monoclinic La3CuGe in C2/m
functional: DFT-r2SCAN
4s-projected electron count per Ge site in the occupied bands: 1.4
band center ε_4s − E_F of occupied Ge states: -7.81 eV
4p-projected electron count per Ge site in the occupied bands: 2.9
band center ε_4p − E_F of occupied Ge states: -1.65 eV

TaNi2Au in I-4m2
functional: DFT-r2SCAN
5d-projected electron count per Ta site in the occupied bands: 4.1
band center ε_5d − E_F of occupied Ta states: -3.53 eV
3d-projected electron count per Ni site in the occupied bands: 8.9
band center ε_3d − E_F of occupied Ni states: -2.33 eV
5d-projected electron count per Au site in the occupied bands: 9.4
band center ε_5d − E_F of occupied Au states: -6.40 eV

monoclinic Bi3Mn2O7 in Cm
functional: r²SCAN+U
2p-projected electron count per O site in the occupied bands: 5.0
occupied O 2p band centre relative to the VBM: -3.75 eV

Sr2Ni3IrAs4 in P-4m2
functional: DFT-r2SCAN
4p-projected electron count per As site in the occupied bands: 3.9
band center ε_4p − E_F of occupied As states: -4.08 eV